Calculated properties

Q: What does r2SCAN give for yttrium oxyselenide (Y2O2Se) (I4/mmm)?
A: The ΔEf is -3.4 eV per atom.

Task: estimate the r2SCAN result for Rh3Ge2 (Cmcm).
Answer: ΔEf -0.5 eV per atom

Task: estimate the r2SCAN result for NaAu2Ga4 (Pnma).
Answer: ΔEf -0.3 eV per atom

Task: estimate the r²SCAN+rVV10 result for CrPo2 (Pnnm).
Answer: ΔEf -0.1 eV per atom

Q: What does r2SCAN give for phenakite-type Be2GeO4?
A: The ΔEf is -2.5 eV per atom.

Q: What does r2SCAN give for NiZr4 (I4/mmm)?
A: The ΔEf is -0.1 eV per atom.

Task: estimate the r²SCAN+U result for La3Mn4CmO12 (Pm).
Answer: ΔEf -3.0 eV per atom

Task: estimate the r2SCAN result for Ni2PaAcSi2 (P-3m1).
Answer: ΔEf -0.7 eV per atom

Q: What does r2SCAN give for Ir2Eu2O7 (Fd-3m)?
A: The ΔEf is -2.0 eV per atom.

Q: What does r²SCAN+rVV10 give for ZnGdCsTe2Se (Cmcm)?
A: The ΔEf is -1.4 eV per atom.

Task: estimate the r2SCAN result for Zn3Au4AgBa2 (P-4m2).
Answer: ΔEf -0.5 eV per atom

Task: estimate the r2SCAN result for Sr3La3Sn4 (Amm2).
Answer: ΔEf -0.8 eV per atom